Calculated properties

HSE06 with spin–orbit coupling run on NaCl-type LaAs, holes in the valence band finished: Seebeck coefficient at 600 K (doping 1e+18 per cm³) = -45 μV/K, Seebeck coefficient at 600 K (doping 1e+19 per cm³) = -37 μV/K, Seebeck coefficient at 600 K (doping 1e+20 per cm³) = 42 μV/K, Seebeck coefficient at 600 K (doping 1e+21 per cm³) = 80 μV/K
r2SCAN with spin–orbit coupling run on orthorhombic TaLaON2 [Fmmm, #69], holes in the valence band (remark: The undoped crystal's own electrons and holes change the coefficient by 10 μV/K or more up to 10¹⁹ per cm³ at 900 K, and the second set's often at heavier doping and lower temperature too. Those values hang on the gap, and on giving electrons and holes the same relaxation time. r2SCAN usually makes a gap too narrow. HSE06 gives these bands a gap of 1.60 eV) finished: Seebeck coefficient at 600 K (doping 1e+18 per cm³) = 693 μV/K, Seebeck coefficient at 600 K (doping 1e+19 per cm³) = 495 μV/K, Seebeck coefficient at 600 K (doping 1e+20 per cm³) = 301 μV/K, Seebeck coefficient at 600 K (doping 1e+21 per cm³) = 126 μV/K
r2SCAN with spin–orbit coupling run on monoclinic Bi2P4O13 [C2/c, #15], holes in the valence band finished: Seebeck coefficient at 600 K (doping 1e+18 per cm³) = 752 μV/K, Seebeck coefficient at 600 K (doping 1e+19 per cm³) = 554 μV/K, Seebeck coefficient at 600 K (doping 1e+20 per cm³) = 356 μV/K, Seebeck coefficient at 600 K (doping 1e+21 per cm³) = 163 μV/K
HSE06 with spin–orbit coupling run on rhombohedral B6P [R-3m, #166], holes in the valence band finished: Seebeck coefficient at 600 K (doping 1e+18 per cm³) = 574 μV/K, Seebeck coefficient at 600 K (doping 1e+19 per cm³) = 380 μV/K, Seebeck coefficient at 600 K (doping 1e+20 per cm³) = 222 μV/K, Seebeck coefficient at 600 K (doping 1e+21 per cm³) = 132 μV/K